4H-silicon carbide, boron replacing carbon next to phosphorus replacing silicon, 4H polytype, charge +1, spin 1/2, on the quasi-cubic site of C and the quasi-cubic site of Si, about C1 symmetry, nucleus: Si with 4 C at 1.88 to 1.91 Å, 4.78 Å from the atom with the most spin, mean of 2 alike / PBEsol on HSE06 geometries (remark: rough, as it's sensitive to the k-mesh; the isotropic part lacks core polarization) / A_iso(²⁹Si) 4.89 MHz / anisotropic HF interaction constant b for ²⁹Si (defined by A∥ = a + 2b) -2.65 MHz
diamond cubic Si (Fd-3m), Pt on Si's site next to S on Si's site, charge -1, spin 1/2, about Cs symmetry, nucleus: Si with 1 Pt at 2.35 Å and 3 Si at 2.35 to 2.37 Å, 2.35 Å from the atom with the most spin, mean of 2 alike / PBEsol on HSE06 geometries (remark: this charge is never the stable one; the isotropic part lacks core polarization) / A_iso(²⁹Si) -78.5 MHz / anisotropic HF interaction constant b for ²⁹Si (defined by A∥ = a + 2b) -10.4 MHz